Simulation summary

* scheelite SrWO4 (I41/a): PBEsol lattice constant a 5.419 Å, lattice constant c 11.84 Å, density 6.408 g/cm³, mean distance to the nearest neighbour 1.925 Å, shortest distance from W to another atom 1.798 Å [lab value: a = 5.408, c = 11.932 Å (scheelite), density = 6.35 g/cm³ (scheelite, calculated from X-ray cell)]
* Ir3PtSn8 (Pm-3m): SevenNet-l3i5 (machine-learned potential) volume 22.5 Å³/atom
* LaZnAl (Imm2), +2% biaxial strain in the (001) plane, other dimensions held: r2SCAN (remark: without LO-TO splitting) highest zone-center phonon 251 cm-1
* LiTiPtTl (F-43m): PBEsol bulk modulus 132 GPa